{"formula": "tantalum heminitride", "sg": "P-31m", "case": "oxygen trapped by the nitrogen vacancy, the lowest of the inequivalent N sites, O next to 6 Ta, including the vacancy's formation, O taken from O2 gas, removed N referred to the pure element", "xc": "r2SCAN+rVV10 on rescaled r2SCAN geometries", "remark": "not checked against measurements", "solution energy without ZPE correction [eV]": -0.29, "ZPE-corrected solution energy (ZPE from r2SCAN) [eV]": -0.26}
{"formula": "GaEt3 adsorbed on bare RuAl(110)", "case": "coverage 1.00 per nm², reacted: split into GaC2H5 (on Al and Ru) and 2 × C2H5 (on Ru), 2 Ga-C bonds opened", "xc": "r2SCAN+rVV10", "remark": "this method missed its lab check; other products may be lower", "reactive adsorption energy E_ads vs. gas-phase adsorbate (more negative = stronger binding) [eV]": -3.86}
{"formula": "amorphous In-Ga-Zn oxide (In:Ga:Zn = 4:2:3)", "case": "O atom (bonded to 2 In and 1 Ga; 2.54 Å from the defect) at an O vacancy holding one H (charge -1; as H on metal; the missing O was bonded to 1 In, 1 Ga and 1 Zn; nearest metals Ga at 1.4 Å, In at 1.8 Å, Zn at 2.2 Å, In at 3.2 Å and Zn at 3.3 Å)", "xc": "r²SCAN", "remark": "such values missed their lab check; a learned potential made the glass; it may ionize in a larger cell; metals trap two of the electrons, and in HSE06 such forms are almost never as stable as charge +1", "oxygen-17 quadrupolar coupling C_Q [MHz]": 5.92, "η_Q": 0.17}
{"formula": "magnesium at the [1-10] tilt Σ11 (113) symmetric coincidence-site-lattice grain boundary in FCC Ir", "case": "one solute atom per 0.86 nm²", "xc": "RPBE", "remark": "only its sign in r2SCAN was checked against measurements", "effect of solute on work of separation, per solute atom, Rice-Wang (positive = cohesion-enhancing, negative = embrittling), ground-state solute site on either fracture surface [eV]": -0.94}
{"formula": "Si(100)-(2×1):H,OH with one of each on every dimer and all OH along the same edge of the row", "case": "C atom (in C12H33HfN4; bonded to 3 H and C; C-C 1.53 Å; one of 3 alike) of reacted Hf(NEtMe)4 (turned into C12H33HfN4 (with H from the slab, on O)), coverage 0.42 per nm²", "xc": "HSE06 ΔSCF on r2SCAN+rVV10 geometries", "remark": "its lab check passed, but had no case like this; other products may be lower", "C 1s BE (vs. E_vac of the adsorbate-free surface, one-point calibration to experiment) [eV]": 289.63}
{"formula": "an isolated pair of neutral Kr and Rb atoms", "case": "lowest electronic state found, classical scattering by the repulsive part of the potential, by centre-of-mass energy", "xc": "scalar-relativistic MP2", "remark": "not checked against measurements", "momentum transfer cross-section σ_mt at a collision energy of 100 eV [Å²]": 5.33, "momentum transfer cross-section σ_mt at a collision energy of 300 eV [Å²]": 3.04, "momentum transfer cross-section σ_mt at a collision energy of 1000 eV [Å²]": 1.53, "momentum transfer cross-section σ_mt at a collision energy of 3000 eV [Å²]": 0.803}
{"formula": "4H-carborundum", "case": "Si on the C site, 4H polytype, charge +1, spin 1/2, on the quasi-cubic site of C, about C1 symmetry, nucleus: C with 4 Si at 1.87 to 1.91 Å, 3.11 Å from the atom with the most spin, mean of 2 alike", "xc": "HSE06", "¹³C isotropic hyperfine parameter a_iso [MHz]": 16.2, "¹³C anisotropic hyperfine parameter b (A∥ = a + 2b) [MHz]": 12.1, "Voronoi spin population of the atom [electrons]": 0.110, "s-orbital spin population in the atom's PAW sphere [electrons]": 0.004, "net p-electron spin within the atom's projector augmented-wave sphere [electrons]": 0.067}
{"formula": "dissociative attachment process e + HfF2Cl → Cl⁻ + HfF2 in the gas phase", "xc": "PBE0-D3(BJ)//ωB97X-D3(BJ)", "remark": "not checked against measurements; the spin-orbit correction may lower a closed shell slightly too much", "thermochemical threshold E_th(0 K) [eV]": 1.72}
{"formula": "interstitial O in amorphous In-Ga-Zn oxide (In:Ga:Zn = 2:1:2)", "case": "at a site where it rests at charge 0 as a peroxide ion, with O bonded to Ga at 1.93 Å, In at 2.32 Å, In at 2.50 Å, and O bonded to Ga at 1.99 Å, Zn at 2.05 Å", "xc": "r²SCAN", "remark": "a learned potential made the glass; not checked against measurements, and a related check on crystals missed; a single hole may be bound too weakly; one site in one model; includes a lasting rearrangement of the glass", "charge-state transition level (0/-) under the CBM [eV]": 0.40, "charge-state transition level (-/2-) under the CBM [eV]": 0.70, "charge-state transition level (0/-) referenced to the VBM [eV]": 0.76, "charge-state transition level (-/2-) referenced to the VBM [eV]": 0.46}
{"formula": "vitreous Si3N4", "case": "reaction Si-N + NH3 → Si-NH2 + H-N of one molecule with one Si-N bond, at one 1.84 Å bond picked as typical, with the attacked Si bonded to 4 N, and the leaving N to 3 Si at angles of 102° and 118° to the bond, in the product", "xc": "r2SCAN+rVV10", "remark": "a learned potential made the glass; other bonds change too", "distance of the departing nitrogen atom from the attacked silicon atom [Å]": 3.38, "r(Si_attacked–N_molecule) [Å]": 1.75, "distance d(N–H) between the molecule's N and the H being transferred [Å]": 2.39, "internuclear distance r from the migrating H to the leaving-group N [Å]": 1.04}
{"formula": "ruthenium adatom on a free-standing trigonal-prismatic (2H) WS2 monolayer", "xc": "r2SCAN+rVV10", "equilibrium charge state at midgap [e]": 0.00}
{"formula": "α-PbO2-type TiO2 with 2 B substituted for Ti and 1 O vacancy per 12 formula units", "case": "lowest arrangement found, stress-free", "xc": "PBEsol", "remark": "the same calculation in r2SCAN+rVV10 missed its lab check; the rutile cell is partly reconstructed; the rutile cell can't hold a distortion that may lower it; these methods wrongly put other TiO2 phases below rutile; the α-PbO2-type cell's phonons weren't tested", "total energy referenced to the rutile polymorph [meV per formula unit]": 15.9}
{"formula": "a shorted capacitor of polar (Pca21) Hf0.5Zr0.5O2 (001) between Mo(110) electrodes", "case": "8 cation planes thick, ordered alloy, bcc Mo strained to fit the film, abrupt single-domain model, polarization counted from cubic fluorite, with W in place of all the outermost cations and 1 O added for each outermost cation at its top interface, polarized away from the top interface", "xc": "r2SCAN+rVV10", "remark": "the same calculation in HSE06 missed its lab check; the film became distorted at an interface", "electron Schottky barrier height with polarization pointing away from the interface [eV]": 2.24, "electron Schottky barrier height with polarization pointing toward the interface [eV]": 1.47, "p-type SBH (polarization away from the interface) [eV]": 2.39, "Schottky barrier for holes Φ_Bp (P toward the contact) [eV]": 3.16}
{"formula": "amorphous 3:1:2 indium-gallium-zinc oxide", "case": "In atom (bonded to 5 O; to 6 O without the defect; 2.45 Å from the defect) at an O vacancy (charge 0; the missing O was bonded to 2 In and 1 Ga; nearest metals Ga at 1.5 Å, In at 1.8 Å, In at 2.5 Å, Ga at 3.4 Å and Zn at 3.5 Å)", "xc": "r²SCAN", "remark": "such values missed their lab check, which had only other elements; a learned potential made the glass", "nuclear quadrupole interaction constant C_Q(¹¹⁵In) [MHz]": -220, "η_Q": 0.11}
{"formula": "WS2 (2H polytype, P63/mmc) containing 5.7×10²⁰ N atoms per cm³ on 1.56% of its S lattice sites", "case": "bulk layered crystal, periodic array of neutral dopants, at the undoped r2SCAN+rVV10 lattice, no spin-orbit coupling", "xc": "LAK on r2SCAN+rVV10 geometries", "remark": "not checked against measurements", "energy of the lowest VBM-derived level in the doped crystal relative to the undoped VBM [eV]": -0.724, "share of the valence-band-edge spectral weight in the lowest split level [%]": 11, "dopant-induced energy shift of the second-lowest-lying state split from the valence-band edge [eV]": 0.140, "VBM spectral weight (second split component from the bottom) [%]": 86}
{"formula": "cation–anion codoped Pca2₁ HfO2 (Sc on 12.5% of cation sites, F on 6.25% of anion sites)", "case": "stress-free, one quasi-random Hf28Sc4O60F4 cell, lowest unconstrained path found for polarization reversal in 32 formula units", "xc": "PBEsol", "remark": "not checked against measurements", "activation barrier for ferroelectric switching [meV per formula unit]": 48.0}
{"formula": "a-Al2O3 with 7.2 OH/nm²", "case": "etch step *Al + *OH + HCl(g) → *Al-Cl + H2O(g) (HCl turning OH into H2O), 1.11 nm² cell", "xc": "ωB97M-V//r2SCAN+rVV10", "remark": "not checked against measurements; a higher saddle may lie on the way; one patch of a glass that a learned potential made; the saddle covers only a later part of the step; the saddle covers only part of the step; the surface is metastable, as it has a lower form", "reverse reaction barrier with the products still adsorbed [eV]": 0.35}
{"formula": "In-Ga-O in the amorphous phase (In:Ga at. ratio 1:1)", "case": "O atom (bonded to 2 In and 1 Ga; 2.76 Å from the defect) at an O vacancy holding two H (charge +2; as one H on metal and a hydroxyl; the missing O was bonded to 1 In and 2 Ga; nearest metals Ga at 1.8 Å, Ga at 1.9 Å, In at 2.4 Å, Ga at 3.4 Å and In at 3.8 Å)", "xc": "LAK on r2SCAN geometries", "remark": "such values missed their lab check; a learned potential made the glass", "oxygen-17 quadrupolar coupling C_Q [MHz]": 3.26}
{"formula": "gas-phase dissociative electron attachment e⁻ + GaMe(NCO) → Ga(NCO)⁻ + CH3", "xc": "ωB97M-V//ωB97X-D3(BJ)", "remark": "not checked against measurements", "thermochemical threshold E_th(0 K) [eV]": 0.59}
{"formula": "aqueous oxidation of the Si-Si bond of Si(OH)-Si at a corner of a ten-atom cage cut from silicon and capped with H, as on a (111) face (a cluster model of silicon) by peracetic acid", "case": "3 further explicit waters, etchant at 1 mol/L, multistep oxidation", "xc": "ωB97M-V/C-PCM//B3LYP-D4", "remark": "this method missed its lab check", "ΔG‡ at 25 °C (maximum rise in G from the reactants or any prior minimum) [kJ mol⁻¹]": 96.1, "log10 of the Eyring rate constant per bond (s⁻¹) at 25 °C and 1 M etchant": -4.0}
{"formula": "gas-phase reaction HfCp2Me2 + NH3 → HfCpMe2(NH2) + CpH", "xc": "transition-state theory on r2SCAN-D4//PBE0-D3(BJ)", "remark": "not checked against measurements; the barrier from the reactants' complex may be much higher", "log10 of the effective first-order rate constant in s⁻¹ for 100 Pa of coreactant at 200 °C": -10.8, "log10 of the effective first-order rate constant in s⁻¹ for 100 Pa of coreactant at 300 °C": -8.4, "log10 of the effective first-order rate constant in s⁻¹ for 100 Pa of coreactant at 400 °C": -6.7}
{"formula": "Hf_i near the m-HfO2(001)/a-SiO2 interface", "case": "1.1 Å into the amorphous SiO2 from interface 2, bonded to 5 O at charge +4, bonded to 6 O at charge -2", "xc": "HSE06", "remark": "one site in one model; the defect moves or rebonds away from this site; this method missed its lab check", "isotropic 29Si hyperfine splitting constant of the atom bearing the most spin density, in the +3 charge state [MHz]": -1416.2}
{"formula": "bare Ru(0001) as against amorphous SiO2 with 4.1 × 10¹⁴ OH/cm²", "case": "initial uptake of bis(cyclopentadienyl)ruthenium after the inhibitor aniline (100 Pa; a layer with a one-molecule gap in each cell wherever it stays), precursor at 10 Pa", "xc": "transition-state theory on optB88-vdW//r2SCAN+rVV10 (no better than guessing on published processes)", "remark": "r2SCAN+rVV10 missed its lab check on sticking probabilities; first steps on ideal surfaces, not a film's selectivity; one patch of a glass that a learned potential made; the slab has a lower form; this approach missed its lab check on selectivity; uptake on Ru(0001) may be too high", "log10[uptake rate on Ru(0001) / uptake rate on SiO2] at 150 °C": 14.4, "log10[uptake rate on Ru(0001) / uptake rate on SiO2] at 250 °C": 11.6, "log10[uptake rate on Ru(0001) / uptake rate on SiO2] at 350 °C": 9.7}
{"formula": "ligand-exchange intermediate for Ta(CH3)3Cl2(g) + BH3(g) → TaH(CH3)3Cl(g) + BH2Cl(g)", "case": "singlet, with both the old and the new bonds", "xc": "ωB97M-V//ωB97X-D3(BJ)", "remark": "not checked against measurements", "relative enthalpy at 298 K (vs. separated reactants) [kJ mol⁻¹]": -74.0}